Relaxed structures from a DFT study of these cases:
- tetrakis(dimethylamido)hafnium adsorbed on a full inhibitor layer of 1,2-ethanedithiol (bound by ethanedithiol + OH* → C2H5S2* + H2O; 3.3 per nm²) on amorphous HfO2 with 6.7 OH per nm²
- the reaction [C2H4S2]H* + Hf(NMe2)4 → [C2H4S2]Hf(NMe2)3* + HNMe2 (Hf(NMe2)4 = tetrakis(dimethylamido)hafnium) at a full inhibitor layer of 1,2-ethanedithiol (bound by ethanedithiol + OH* → C2H5S2* + H2O; 3.3 per nm²) on amorphous HfO2 with 6.7 OH per nm²
- the reaction Hf(NMe2)4 → HfC8H24N4(H)* (in which the surface's O-H bond parts, with what it took from the surface in brackets; Hf(NMe2)4 = tetrakis(dimethylamido)hafnium) at a full inhibitor layer of 1,2-ethanedithiol (bound by ethanedithiol + OH* → C2H5S2* + H2O; 3.3 per nm²) on amorphous HfO2 with 6.7 OH per nm²
- the reaction O-H* + Hf(NMe2)4 → O-Hf(NMe2)3* + HNMe2 (Hf(NMe2)4 = tetrakis(dimethylamido)hafnium) at a full inhibitor layer of 1,2-ethanedithiol (bound by ethanedithiol + OH* → C2H5S2* + H2O; 3.3 per nm²) on amorphous HfO2 with 6.7 OH per nm²
- the reaction O-H* + Hf(NMe2)4 → O-Hf(NMe2)3* + HNMe2 (Hf(NMe2)4 = tetrakis(dimethylamido)hafnium) at a full inhibitor layer of 1,2-ethanedithiol (bound by ethanedithiol + OH* → C2H5S2* + H2O; 3.3 per nm²), less one molecule per cell, on amorphous HfO2 with 6.7 OH per nm²
- the reaction Hf(NMe2)4 → HfC8H24N4(H)* (in which the surface's O-H bond parts, with what it took from the surface in brackets; Hf(NMe2)4 = tetrakis(dimethylamido)hafnium) at a full inhibitor layer of 1,2-ethanedithiol (bound by ethanedithiol + OH* → C2H5S2* + H2O; 3.3 per nm²), less one molecule per cell, on amorphous HfO2 with 6.7 OH per nm²
- the reaction [C2H4S2]H* + Hf(NMe2)4 → [C2H4S2]Hf(NMe2)3* + HNMe2 (Hf(NMe2)4 = tetrakis(dimethylamido)hafnium) at a full inhibitor layer of 1,2-ethanedithiol (bound by ethanedithiol + OH* → C2H5S2* + H2O; 3.3 per nm²), less one molecule per cell, on amorphous HfO2 with 6.7 OH per nm²

They can include metastable forms and reference structures, such as a clean host or a free molecule. Learned potentials proposed many of the starting structures, and made any amorphous part.

A slab (C16H54Hf29N4O59S8), relaxed in r2SCAN+rVV10 with the first 49 atoms held:
170
Lattice="11.0452 0 0 -0.3012 10.8186 0 0 0 32.5" pbc="T T F"
H 3.936 6.808 6
O 4.147 7.473 6.655
H 0.503 1.544 7.021
H 2.618 3.776 7.005
O 1.034 0.885 7.479
O 1.971 3.436 7.627
H 6.892 8.544 7.691
O 1.544 9.102 7.87
O 9.528 8.735 8.066
Hf 3.057 7.979 8.209
H 4.377 10.627 8.22
O 2.018 6.307 8.3
O 4.565 9.685 8.312
O 6.901 8.257 8.61
Hf -0.088 9.996 8.559
O 10.165 4.413 8.75
Hf 2.333 1.742 8.914
O 4.261 1.958 8.916
Hf 1.026 4.792 8.981
H 6.879 6.044 8.958
O 9.872 0.572 9.287
O 6.962 5.309 9.578
O 7.571 2.533 9.751
Hf 8.725 8.243 9.782
O 1.72 0.124 9.932
Hf 5.617 9.168 10.042
O 1.548 3.061 10.13
Hf 8.717 4.309 10.109
O 3.958 7.954 10.117
Hf 5.618 2.347 10.356
O 9.403 6.454 10.389
O 10.53 9.066 10.431
O 5.564 0.263 10.567
Hf 8.797 1.012 10.78
O 7.66 9.826 10.836
O 0.983 5.385 10.872
O 5.046 4.194 10.951
O 6.887 7.56 10.973
O 9.74 2.813 11.216
Hf 6.206 5.764 11.69
O 1.466 8.172 11.661
Hf 0.733 10.249 11.7
Hf -0.152 6.857 11.828
Hf 0.517 3.438 11.92
O 7.726 4.499 11.956
O 4.279 2.079 12.061
O 6.846 1.814 12.203
Hf 3.387 7.977 12.179
O 5.192 9.052 12.168
O 10.016 0.189 12.228
O 1.035 1.509 12.348
O 4.181 6.128 12.355
O 10.275 5.034 12.591
O 2.815 10.172 12.575
Hf 5.175 0.298 12.697
Hf 3.979 3.945 12.754
O 9.402 8.116 12.787
Hf 7.369 8.713 12.782
O 2.045 4.124 13.155
O 6.805 6.87 13.473
Hf 7.48 3.101 13.604
O 5.777 4.412 13.613
O 6.678 10.455 13.576
O 0.453 9.908 13.713
O 0.405 6.832 13.901
Hf 10.81 1.07 13.977
O 8.868 1.762 14.185
O -0.025 3.153 14.197
O 2.99 8.079 14.258
H 5.707 4.919 14.492
O 4.404 0.088 14.637
O 3.846 2.855 14.576
Hf 10.251 5.121 14.577
Hf 10.134 8.589 14.727
O 8.287 4.698 14.789
Hf 2.22 10.036 14.754
O 6.412 1.888 14.919
O 7.918 8.719 14.909
O 1.606 1.25 15.037
Hf 1.901 3.361 15.095
Hf 7.95 0.256 15.253
O 3.248 5.245 15.319
O 9.627 10.51 15.3
Hf 7.497 6.649 15.375
Hf 1.888 6.802 15.387
O 9.527 6.808 15.584
O 0.786 4.994 15.845
O 0.904 8.594 15.825
Hf 4.649 1.639 15.928
O 5.87 5.581 15.884
O 3.037 3.119 16.965
Hf 4.428 4.906 16.95
H 6.524 3.087 17.108
S 8.702 1.884 17.221
O 5.546 3.103 17.18
O 6.942 7.651 17.235
S 5.978 10.53 17.181
H 1.082 1.223 17.323
H 6.541 8.559 17.253
S 2.805 10.686 17.297
H 0.473 10.339 17.622
H 8.916 4.113 17.691
S 3.116 7.051 17.653
H 2.749 2.786 17.848
C 1.438 0.354 17.874
H 6.5 7.08 17.913
S 8.841 5.377 18.197
H 0.857 5.151 18.344
H 8.657 10.77 18.644
C 6.874 0.477 18.738
C 8.34 0.855 18.677
H 6.253 1.357 18.913
H 1.192 7.561 18.971
H 6.617 3.496 19.098
C 1.999 6.837 19.095
C 1.465 5.427 19.207
H 2.286 4.714 19.307
S 5.452 5.606 19.267
C 1.39 0.609 19.368
H 6.383 10.578 19.537
H 0.386 0.938 19.647
H 8.606 1.407 19.584
H 3.636 1.295 19.703
H 4.895 8.786 19.66
H 3.194 9.174 19.743
C 6.701 4.356 19.755
C 8.125 4.868 19.794
H 7.046 8.39 19.836
S 2.484 1.956 19.927
H 1.331 10.537 19.949
H 2.599 7.091 19.972
H 8.711 7.856 20.074
H 8.778 4.095 20.206
H 8.197 5.74 20.446
C 4.105 9.089 20.353
S 0.359 5.246 20.638
C 7.848 8.326 20.576
H 4.335 10.107 20.718
H 6.423 4.052 20.765
H 8.154 9.354 20.835
N 3.961 8.147 21.437
H 4.409 3.291 21.605
H 3.397 4.733 21.591
H 1.304 5.405 21.582
N 7.423 7.587 21.742
H 1.884 8.458 21.725
Hf 5.502 6.961 22.142
C 4.098 4.163 22.207
H 9.363 6.922 22.284
C 2.837 8.508 22.279
N 5.224 4.976 22.586
C 8.51 7.482 22.698
H 2.929 9.535 22.67
H 6.572 3.356 22.841
H 8.888 8.477 22.984
H 3.55 3.765 23.076
H 2.757 7.834 23.135
C 6.175 4.232 23.382
H 6.216 9.419 23.512
H 8.176 6.984 23.609
H 7.025 4.861 23.662
N 5.449 7.546 24.09
H 5.725 3.851 24.312
C 5.825 8.912 24.4
H 4.969 9.497 24.771
H 4.611 5.863 25.005
H 6.606 8.953 25.174
C 4.917 6.879 25.254
H 4.04 7.408 25.66
H 5.657 6.826 26.068

A slab (C16H54Hf29N4O59S8), relaxed in r2SCAN+rVV10 with the first 49 atoms held:
170
Lattice="11.0452 0 0 -0.3012 10.8186 0 0 0 32.5" pbc="T T F"
H 3.936 6.808 6
O 4.147 7.473 6.655
H 0.503 1.544 7.021
H 2.618 3.776 7.005
O 1.034 0.885 7.479
O 1.971 3.436 7.627
H 6.892 8.544 7.691
O 1.544 9.102 7.87
O 9.528 8.735 8.066
Hf 3.057 7.979 8.209
H 4.377 10.627 8.22
O 2.018 6.307 8.3
O 4.565 9.685 8.312
O 6.901 8.257 8.61
Hf -0.088 9.996 8.559
O 10.165 4.413 8.75
Hf 2.333 1.742 8.914
O 4.261 1.958 8.916
Hf 1.026 4.792 8.981
H 6.879 6.044 8.958
O 9.872 0.572 9.287
O 6.962 5.309 9.578
O 7.571 2.533 9.751
Hf 8.725 8.243 9.782
O 1.72 0.124 9.932
Hf 5.617 9.168 10.042
O 1.548 3.061 10.13
Hf 8.717 4.309 10.109
O 3.958 7.954 10.117
Hf 5.618 2.347 10.356
O 9.403 6.454 10.389
O 10.53 9.066 10.431
O 5.564 0.263 10.567
Hf 8.797 1.012 10.78
O 7.66 9.826 10.836
O 0.983 5.385 10.872
O 5.046 4.194 10.951
O 6.887 7.56 10.973
O 9.74 2.813 11.216
Hf 6.206 5.764 11.69
O 1.466 8.172 11.661
Hf 0.733 10.249 11.7
Hf -0.152 6.857 11.828
Hf 0.517 3.438 11.92
O 7.726 4.499 11.956
O 4.279 2.079 12.061
O 6.846 1.814 12.203
Hf 3.387 7.977 12.179
O 5.192 9.052 12.168
O 10.011 0.192 12.233
O 1.035 1.509 12.353
O 4.181 6.128 12.356
O 10.278 5.034 12.592
O 2.813 10.177 12.572
Hf 5.167 0.296 12.694
Hf 3.983 3.946 12.755
O 9.398 8.117 12.783
Hf 7.364 8.713 12.784
O 2.048 4.123 13.158
O 6.803 6.869 13.476
Hf 7.482 3.1 13.605
O 5.782 4.408 13.607
O 6.67 10.456 13.582
O 0.451 9.912 13.711
O 0.396 6.838 13.9
Hf 10.81 1.071 13.981
O 8.869 1.762 14.204
O -0.024 3.152 14.197
O 2.981 8.089 14.243
H 5.719 4.902 14.505
O 4.394 0.1 14.636
O 3.857 2.87 14.587
Hf 10.254 5.122 14.579
Hf 10.128 8.588 14.72
O 8.294 4.693 14.791
Hf 2.214 10.04 14.755
O 6.422 1.9 14.942
O 7.919 8.715 14.907
O 1.605 1.248 15.056
Hf 1.902 3.367 15.097
Hf 7.953 0.245 15.255
O 3.248 5.266 15.322
O 9.629 10.507 15.302
Hf 7.495 6.633 15.376
Hf 1.89 6.802 15.374
O 9.525 6.809 15.592
O 0.786 4.993 15.842
O 0.902 8.608 15.817
Hf 4.66 1.64 15.933
O 5.89 5.525 15.87
O 3.042 3.12 16.952
Hf 4.441 4.873 16.955
S 5.936 10.46 17.117
H 6.515 3.034 17.236
O 6.934 7.618 17.243
H 6.512 8.519 17.215
S 8.674 1.771 17.317
O 5.535 3.063 17.26
S 2.83 10.675 17.323
H 1.139 1.261 17.419
S 3.159 7.078 17.565
H 0.507 10.402 17.8
H 2.781 2.819 17.858
H 8.749 3.956 17.945
H 6.442 7.061 17.902
C 1.514 0.402 17.974
H 0.457 8.056 17.992
S 8.729 5.29 18.237
H 0.414 6.397 18.581
H 8.625 10.537 18.564
C 6.848 0.256 18.731
C 8.32 0.622 18.684
C 0.74 7.41 18.823
H 6.245 1.128 18.992
C 2.231 7.477 19.087
S 5.305 5.661 19.22
H 6.538 3.574 19.408
H 2.538 8.485 19.364
C 1.598 0.702 19.461
H 3.86 1.384 19.502
H 6.353 10.286 19.464
H 8.607 1.091 19.631
H 0.626 1.044 19.829
S 2.752 2.051 19.883
C 6.568 4.538 19.918
C 7.97 5.121 19.887
H 2.54 6.781 19.868
H 1.595 10.643 20.04
H 1.334 4.683 20.088
H 7.977 6.129 20.306
S 10.779 7.878 20.273
H 0.032 9.188 20.281
H 8.639 4.505 20.495
H -0.133 5.279 20.877
H 3.801 9.693 20.944
H 6.286 4.374 20.963
C 0.842 4.825 21.067
H 3.493 4.774 21.399
H 3.948 7.999 21.442
H 0.659 3.816 21.474
C 3.697 9.002 21.8
N 1.635 5.623 21.97
H 2.464 0.33 22.214
C 2.876 4.94 22.296
H 9.354 6.348 22.295
N 2.371 9.038 22.372
H 4.465 9.297 22.534
H 8.324 7.73 22.693
H 2.688 3.955 22.751
Hf 1.182 7.433 22.85
C 2.079 10.335 22.95
H 3.464 5.53 23.004
C 9.12 7.072 23.08
H 1.062 10.364 23.352
N 10.3 7.805 23.476
H 2.77 10.582 23.772
H 8.691 6.511 23.925
H 9.294 9.461 24.344
H 3.678 8.403 24.607
C 10.019 8.673 24.601
N 2.028 7.12 24.684
H -0.113 9.156 24.957
H 0.495 5.748 25.118
C 3.251 7.632 25.249
H 4.01 6.841 25.378
H 9.598 8.11 25.449
C 1.437 6.113 25.54
H 2.101 5.244 25.673
H 3.087 8.072 26.246
H 1.217 6.509 26.544

A slab (C16H54Hf29N4O59S8), relaxed in r2SCAN+rVV10 with the first 49 atoms held:
170
Lattice="11.0452 0 0 -0.3012 10.8186 0 0 0 32.5" pbc="T T F"
H 3.936 6.808 6
O 4.147 7.473 6.655
H 0.503 1.544 7.021
H 2.618 3.776 7.005
O 1.034 0.885 7.479
O 1.971 3.436 7.627
H 6.892 8.544 7.691
O 1.544 9.102 7.87
O 9.528 8.735 8.066
Hf 3.057 7.979 8.209
H 4.377 10.627 8.22
O 2.018 6.307 8.3
O 4.565 9.685 8.312
O 6.901 8.257 8.61
Hf -0.088 9.996 8.559
O 10.165 4.413 8.75
Hf 2.333 1.742 8.914
O 4.261 1.958 8.916
Hf 1.026 4.792 8.981
H 6.879 6.044 8.958
O 9.872 0.572 9.287
O 6.962 5.309 9.578
O 7.571 2.533 9.751
Hf 8.725 8.243 9.782
O 1.72 0.124 9.932
Hf 5.617 9.168 10.042
O 1.548 3.061 10.13
Hf 8.717 4.309 10.109
O 3.958 7.954 10.117
Hf 5.618 2.347 10.356
O 9.403 6.454 10.389
O 10.53 9.066 10.431
O 5.564 0.263 10.567
Hf 8.797 1.012 10.78
O 7.66 9.826 10.836
O 0.983 5.385 10.872
O 5.046 4.194 10.951
O 6.887 7.56 10.973
O 9.74 2.813 11.216
Hf 6.206 5.764 11.69
O 1.466 8.172 11.661
Hf 0.733 10.249 11.7
Hf -0.152 6.857 11.828
Hf 0.517 3.438 11.92
O 7.726 4.499 11.956
O 4.279 2.079 12.061
O 6.846 1.814 12.203
Hf 3.387 7.977 12.179
O 5.192 9.052 12.168
O 10.025 0.186 12.222
O 1.041 1.51 12.351
O 4.181 6.13 12.353
O 10.276 5.035 12.595
O 2.816 10.173 12.584
Hf 5.18 0.301 12.698
Hf 3.981 3.945 12.755
O 9.402 8.115 12.79
Hf 7.372 8.71 12.781
O 2.048 4.118 13.154
O 6.807 6.87 13.475
Hf 7.484 3.11 13.594
O 5.779 4.414 13.605
O 6.686 10.455 13.568
O 0.453 9.907 13.715
O 0.399 6.833 13.908
Hf 10.817 1.071 13.977
O 8.873 1.76 14.139
O -0.021 3.153 14.195
O 2.985 8.076 14.261
H 5.719 4.917 14.495
O 4.418 0.076 14.645
O 3.855 2.858 14.582
Hf 10.246 5.119 14.582
Hf 10.132 8.592 14.732
O 8.284 4.702 14.788
Hf 2.223 10.035 14.754
O 6.413 1.883 14.901
O 7.919 8.721 14.912
O 1.61 1.246 15.051
Hf 1.901 3.361 15.095
Hf 7.957 0.271 15.234
O 3.229 5.246 15.31
O 9.628 10.518 15.305
Hf 7.489 6.655 15.38
Hf 1.879 6.803 15.392
O 9.521 6.81 15.594
O 0.9 8.601 15.83
Hf 4.665 1.635 15.926
O 0.779 4.99 15.851
O 5.875 5.554 15.861
Hf 4.432 4.872 16.927
O 3.049 3.094 16.953
S 8.734 2.025 17.103
H 6.545 3.076 17.116
O 5.564 3.083 17.189
O 6.844 7.654 17.214
S 6.087 10.587 17.233
H 6.52 8.592 17.264
S 2.861 10.651 17.295
H 1.127 1.167 17.396
S 3.106 7.05 17.666
H 0.558 10.283 17.746
H 2.779 2.766 17.845
H 8.792 4.108 17.837
C 1.522 0.312 17.945
H 6.369 7.102 17.884
H 0.818 5.181 18.258
S 8.761 5.412 18.261
H 9.159 0.159 18.546
C 8.494 1.023 18.595
C 7.058 0.563 18.747
H 6.402 1.408 18.959
H 2.282 4.631 19.097
C 1.465 5.352 19.119
C 2.019 6.761 19.118
H 1.226 7.51 19.079
H 6.62 3.541 19.24
S 5.303 5.574 19.225
C 1.561 0.587 19.437
H 8.095 8.684 19.416
H 8.776 1.609 19.478
H 3.807 1.322 19.593
H 9.545 7.688 19.601
H 6.66 10.657 19.562
H 9.672 9.448 19.698
H 4.622 9.758 19.67
H 0.571 0.896 19.783
C 6.608 4.452 19.837
S 2.664 1.962 19.91
C 7.988 5.081 19.88
H 2.639 6.939 19.998
C 9.033 8.59 19.971
H 1.562 10.524 20.004
H 5.01 8.142 20.273
H 8.671 4.434 20.436
H 7.964 6.043 20.399
S 0.439 4.975 20.571
C 4.676 9.14 20.579
H 6.324 4.176 20.857
H 3.644 9.041 20.956
H 5.49 0.936 21.188
N 8.804 8.535 21.395
H 1.455 4.913 21.452
N 5.551 9.703 21.59
H 10.62 7.525 21.8
H 10.72 9.293 21.892
C 5.413 0.2 22.005
C 10.069 8.426 22.101
H 4.36 0.193 22.323
H 4.856 5.482 22.34
Hf 7.05 8.624 22.461
H 4.37 7.133 22.74
H 6.012 0.566 22.841
H 7.228 4.806 22.759
H 8.641 0.261 22.989
C 5.044 6.321 23.027
N 6.424 6.758 22.975
H 9.914 8.387 23.183
H 8.379 6.045 23.276
C 7.341 5.712 23.374
H 4.762 5.993 24.039
C 8.235 10.812 24.048
N 7.557 9.54 24.193
H 7.181 5.411 24.42
H 7.989 0.811 24.541
H 9.249 10.788 24.475
H 6.939 8.166 25.64
C 7.442 9.131 25.573
H 8.428 9.036 26.052
H 6.866 9.857 26.164

A slab (C8H30Hf28O59S8), relaxed in r2SCAN+rVV10 with the first 49 atoms held:
133
Lattice="11.0452 0 0 -0.3012 10.8186 0 0 0 30" pbc="T T F"
H 3.936 6.808 6
O 4.147 7.473 6.655
H 0.503 1.544 7.021
H 2.618 3.776 7.005
O 1.034 0.885 7.479
O 1.971 3.436 7.627
H 6.892 8.544 7.691
O 1.544 9.102 7.87
O 9.528 8.735 8.066
Hf 3.057 7.979 8.209
H 4.377 10.627 8.22
O 2.018 6.307 8.3
O 4.565 9.685 8.312
O 6.901 8.257 8.61
Hf -0.088 9.996 8.559
O 10.165 4.413 8.75
Hf 2.333 1.742 8.914
O 4.261 1.958 8.916
Hf 1.026 4.792 8.981
H 6.879 6.044 8.958
O 9.872 0.572 9.287
O 6.962 5.309 9.578
O 7.571 2.533 9.751
Hf 8.725 8.243 9.782
O 1.72 0.124 9.932
Hf 5.617 9.168 10.042
O 1.548 3.061 10.13
Hf 8.717 4.309 10.109
O 3.958 7.954 10.117
Hf 5.618 2.347 10.356
O 9.403 6.454 10.389
O 10.53 9.066 10.431
O 5.564 0.263 10.567
Hf 8.797 1.012 10.78
O 7.66 9.826 10.836
O 0.983 5.385 10.872
O 5.046 4.194 10.951
O 6.887 7.56 10.973
O 9.74 2.813 11.216
Hf 6.206 5.764 11.69
O 1.466 8.172 11.661
Hf 0.733 10.249 11.7
Hf -0.152 6.857 11.828
Hf 0.517 3.438 11.92
O 7.726 4.499 11.956
O 4.279 2.079 12.061
O 6.846 1.814 12.203
Hf 3.387 7.977 12.179
O 5.192 9.052 12.168
O 10.012 0.19 12.233
O 1.034 1.509 12.35
O 4.182 6.13 12.357
O 10.278 5.034 12.593
O 2.813 10.176 12.574
Hf 5.168 0.296 12.695
Hf 3.982 3.946 12.754
O 9.401 8.117 12.788
Hf 7.368 8.712 12.784
O 2.047 4.121 13.151
O 6.807 6.869 13.476
Hf 7.481 3.1 13.604
O 5.782 4.409 13.604
O 6.673 10.454 13.58
O 0.453 9.909 13.714
O 0.4 6.837 13.9
Hf 10.81 1.07 13.979
O 8.87 1.764 14.202
O -0.024 3.153 14.201
O 2.987 8.088 14.249
H 5.719 4.911 14.495
O 4.395 0.093 14.637
O 3.855 2.863 14.583
Hf 10.253 5.123 14.579
Hf 10.133 8.589 14.729
O 8.293 4.695 14.791
Hf 2.214 10.043 14.762
O 6.418 1.893 14.932
O 7.919 8.716 14.913
O 1.609 1.248 15.042
Hf 1.902 3.37 15.092
Hf 7.949 0.249 15.254
O 3.237 5.251 15.299
O 9.628 10.511 15.304
Hf 7.497 6.641 15.378
Hf 1.893 6.807 15.375
O 9.526 6.809 15.59
O 0.785 4.998 15.849
O 0.904 8.599 15.831
Hf 4.654 1.638 15.932
O 5.882 5.542 15.857
Hf 4.436 4.878 16.931
O 3.031 3.128 16.953
S 5.927 10.472 17.117
H 6.517 3.039 17.201
O 5.538 3.071 17.231
O 6.91 7.625 17.245
H 6.489 8.526 17.219
H 1.1 1.271 17.347
S 8.658 1.798 17.304
S 2.808 10.705 17.337
S 3.224 7.135 17.556
H 0.475 10.404 17.708
H 2.738 2.828 17.848
C 1.458 0.416 17.919
H 8.785 4 17.886
H 6.416 7.064 17.897
S 8.73 5.326 18.207
H 0.758 5.613 18.371
H 8.604 10.597 18.601
C 6.819 0.3 18.725
C 8.288 0.678 18.691
H 1.454 7.959 18.91
H 6.203 1.169 18.963
C 2.153 7.132 19.039
S 5.296 5.605 19.224
C 1.429 5.812 19.209
H 6.571 3.539 19.334
H 2.143 4.991 19.284
C 1.443 0.715 19.406
H 6.322 10.341 19.469
H 8.555 1.172 19.63
H 3.681 1.483 19.615
H 0.44 1.032 19.703
S 2.521 2.105 19.9
C 6.588 4.485 19.875
C 7.981 5.09 19.853
H 2.802 7.339 19.889
H 1.417 10.663 20.001
H 7.98 6.082 20.31
H 8.669 4.468 20.43
S 0.357 5.792 20.677
H 6.323 4.28 20.916
H 1.348 5.848 21.583

A slab (C16H54Hf29N4O59S8), relaxed in r2SCAN+rVV10 with the first 49 atoms held:
170
Lattice="11.0452 0 0 -0.3012 10.8186 0 0 0 32.5" pbc="T T F"
H 3.936 6.808 6
O 4.147 7.473 6.655
H 0.503 1.544 7.021
H 2.618 3.776 7.005
O 1.034 0.885 7.479
O 1.971 3.436 7.627
H 6.892 8.544 7.691
O 1.544 9.102 7.869
O 9.528 8.735 8.066
Hf 3.057 7.979 8.209
H 4.377 10.627 8.22
O 2.018 6.307 8.3
O 4.565 9.685 8.312
O 6.901 8.257 8.61
Hf -0.088 9.996 8.559
O 10.165 4.413 8.75
Hf 2.333 1.742 8.914
O 4.261 1.958 8.916
Hf 1.026 4.792 8.981
H 6.879 6.044 8.958
O 9.872 0.572 9.287
O 6.962 5.309 9.578
O 7.571 2.533 9.751
Hf 8.725 8.243 9.782
O 1.72 0.124 9.932
Hf 5.617 9.168 10.042
O 1.548 3.061 10.13
Hf 8.717 4.309 10.109
O 3.958 7.954 10.117
Hf 5.618 2.347 10.356
O 9.403 6.454 10.389
O 10.53 9.066 10.431
O 5.564 0.263 10.567
Hf 8.797 1.012 10.78
O 7.66 9.826 10.836
O 0.983 5.385 10.872
O 5.046 4.194 10.951
O 6.887 7.56 10.973
O 9.74 2.813 11.216
Hf 6.206 5.764 11.69
O 1.466 8.172 11.661
Hf 0.733 10.249 11.7
Hf -0.152 6.857 11.828
Hf 0.517 3.438 11.92
O 7.726 4.499 11.956
O 4.279 2.079 12.061
O 6.846 1.814 12.203
Hf 3.387 7.977 12.179
O 5.192 9.052 12.168
O 10.012 0.192 12.229
O 1.033 1.51 12.352
O 4.188 6.129 12.361
O 10.278 5.035 12.596
O 2.814 10.173 12.572
Hf 5.174 0.301 12.71
Hf 3.972 3.939 12.757
O 9.402 8.114 12.804
Hf 7.376 8.712 12.779
O 2.047 4.131 13.151
O 6.823 6.846 13.437
Hf 7.484 3.095 13.596
O 5.774 4.437 13.647
O 6.692 10.44 13.587
O 0.448 9.909 13.717
O 0.412 6.829 13.907
Hf 10.808 1.069 13.983
O 8.877 1.79 14.187
O -0.01 3.154 14.202
O 2.993 8.088 14.255
H 5.629 4.992 14.447
O 4.388 0.11 14.633
O 3.843 2.838 14.552
Hf 10.285 5.122 14.584
O 8.288 4.72 14.778
Hf 10.143 8.587 14.751
Hf 2.219 10.048 14.766
O 6.407 1.878 14.867
O 7.907 8.651 14.943
O 1.6 1.241 15.046
Hf 1.924 3.354 15.1
Hf 7.925 0.287 15.268
O 3.28 5.255 15.312
Hf 7.527 6.614 15.303
O 9.597 10.508 15.299
Hf 1.916 6.806 15.394
O 9.563 6.793 15.623
O 0.816 4.993 15.846
O 0.908 8.605 15.829
Hf 4.67 1.649 15.949
O 5.867 5.908 16.06
O 3.088 3.11 16.942
H 6.612 3.112 17.032
O 5.628 3.196 17.044
Hf 4.456 4.953 16.98
S 5.968 10.497 17.116
S 8.619 2.004 17.212
H 1.102 1.247 17.334
S 2.83 10.708 17.337
S 3.12 7.109 17.64
H 0.502 10.375 17.701
H 2.792 2.82 17.842
H 8.773 4.645 17.825
C 1.468 0.4 17.913
S 8.438 5.893 18.235
H 0.507 5.698 18.308
H 8.898 0.092 18.645
C 6.784 0.494 18.673
C 8.23 0.959 18.655
H 6.112 1.337 18.851
H 1.872 4.833 19.028
H 6.724 3.582 19.143
C 1.23 5.71 19.125
C 2.052 6.982 19.12
H 1.417 7.869 19.122
C 1.432 0.71 19.398
H 6.308 10.552 19.438
S 4.914 5.191 19.452
H 8.441 1.537 19.564
H 0.417 1.008 19.678
H 3.655 1.508 19.735
H 5.41 7.815 19.725
C 6.527 4.414 19.82
C 7.682 5.405 19.828
H 8.339 8.585 19.767
S 2.47 2.127 19.893
H 2.724 7.025 19.98
H 1.412 10.668 20.005
O 5.948 8.456 20.206
H 7.369 6.354 20.267
H 8.507 5.006 20.423
H 9.892 9.206 20.408
S 0.243 5.535 20.642
C 8.916 8.775 20.67
H 6.448 4.002 20.831
H 3.345 9.785 20.854
H 7.976 10.522 21.051
H 9.097 7.826 21.178
H 6.874 1.203 21.25
H 1.999 8.762 21.378
H 1.279 5.295 21.465
N 8.147 9.658 21.558
C 2.875 9.328 21.734
H 5.503 1.954 22.061
Hf 5.816 8.895 22.132
C 6.389 1.315 22.223
H 5.976 6.008 22.157
N 3.813 8.478 22.433
H 2.489 10.147 22.368
H 9.888 10.461 22.503
N 6.033 0.041 22.791
C 8.926 10.001 22.756
H 7.074 1.891 22.871
H 7.482 5.67 23.042
C 6.488 6.141 23.117
H 2.348 7.09 23.067
H 9.118 9.087 23.319
H 8.345 10.68 23.38
N 6.566 7.547 23.461
C 3.157 7.722 23.47
H 4.412 0.839 23.91
H 5.914 5.574 23.866
C 5.32 0.23 24.042
H 3.872 7.075 23.982
H 2.69 8.374 24.23
H 4.709 10.088 24.464
H 5.944 0.737 24.795
C 7.059 7.753 24.802
H 8.077 7.354 24.935
H 7.088 8.819 25.044
H 6.422 7.255 25.55
